First-principles data

formula, method, Stark shift of the gap [meV]
H|Ge1Si1|H at +0.45% strain with 15×10¹² electrons per cm², r²SCAN, 20